| Crystal | Space group | System | Method | d_min(N-Mo) [angstrom] |
|---|---|---|---|---|
| Mo | Im3̄m | W-N pair (W on Mo's site and interstitial N), 108-site supercell, 1.94 Å apart, sharing 4 host neighbours, N beside 5 Mo | DFT-r2SCAN | 1.93 |